Computed values

Crystal; System; Functional; Remark; Relative enthalpy ΔH at 298 K (isolated reactants taken as zero) [kJ/mol]
the reactant complex of the gas-phase reaction HfCp2Cl2 + Si(NH2)4 → Hf(NHSi(NH2)3)CpCl2 + CpH; "singlet; second reactant: a molecular model of an amino group; surface modeled: silicon nitride"; r²SCAN-D4//ωB97X-D3(BJ); not checked against measurements; -21.3
product complex of the gas-phase ligand exchange Cu(acac)2 + AlH(CH3)2 → CuH(acac) + Al(acac)(CH3)2; "doublet; acac: acetylacetonate"; r²SCAN-D4//ωB97X-D3(BJ); not checked against measurements; -163.7
reactant complex of the gas-phase oxidative addition CoCp(CO) + CH3CH2I → Co(C2H5)CpI(CO); triplet; PBE0-D3(BJ)//ωB97X-D3(BJ); not checked against measurements; -32.7
product complex of the gas-phase protolysis Cu(hfac)(vtms) + HCl → Cu(vtms)Cl + Hhfac; "singlet; Hhfac: hexafluoroacetylacetone (enol), hfac: hexafluoroacetylacetonate, vtms: vinyltrimethylsilane, SiC5H12"; ωB97M-V//ωB97X-D3(BJ); not checked against measurements; -23.8
reactant complex of the gas-phase protolysis MoO2Br2 + (CH3)3CNH2 → MoO2((CH3)3CNH)Br + HBr; singlet; ωB97M-V//ωB97X-D3(BJ); not checked against measurements; -81.7
initial complex formed by RhCl(CO)2 and Si2Cl6 en route to Rh(SiCl3)(CO)2 and SiCl4 via gas-phase silylation; singlet; PW6B95-D3(BJ)//ωB97X-D3(BJ); not checked against measurements; -69.0
exit-channel complex of the gas-phase AlH(CH3)2 + Zn(C2H5)2 → AlH(C2H5)(CH3) + Zn(C2H5)(CH3) ligand exchange; singlet; PBE0-D3(BJ)//ωB97X-D3(BJ); not checked against measurements; -93.7
pre-reaction complex of the gas-phase protolysis TiF4 + CH3CH(CH3)OH → Ti(CH3CH(CH3)O)F3 + HF; singlet; PW6B95-D3(BJ)//ωB97X-D3(BJ); not checked against measurements; -61.9
pre-reaction complex of the gas-phase protolysis ScCl3 + HCOOH → Sc(HCOO)Cl2 + HCl; singlet; ωB97M-V//ωB97X-D3(BJ); not checked against measurements; -151.8
exit-channel complex of the gas-phase AlH(CH3)2 + Si2H6 → AlH2(CH3) + CH3SiH2SiH3 ligand exchange; singlet; r²SCAN-D4//ωB97X-D3(BJ); not checked against measurements; -25.1
reactant complex (RC) for the ligand-exchange reaction WOF4 + Al(CH3)3 → WO(CH3)F3 + Al(CH3)2F in the gas phase; singlet; r²SCAN-D4//ωB97X-D3(BJ); not checked against measurements; -27.1
intermediate in the gas-phase ligand-exchange reaction NbBr5 + AlCl3 → NbBr4Cl + AlBrCl2; singlet, with both the old and the new bonds; PW6B95-D3(BJ)//ωB97X-D3(BJ); not checked against measurements; -101.5